r2SCAN molecular dynamics predicts that the recoil ejection of MoCl from the surface of initially clean Mo(100) with 2.5 Cl atoms added per nm² (collective kick of the MoCl unit (shared ligands in) along the surface normal, outward, 9 Mo–Mo and 1 Cl–Mo bonds to the surface, Mo at −2.12 Å relative to the highest atom, 0.79 nm² cell, 0 K, one 8.093 eV trajectory) has a restoring force on MoCl at 177.6 fs of 0.77 eV/Å and a restoring force on MoCl at 226.72 fs of 0.44 eV/Å.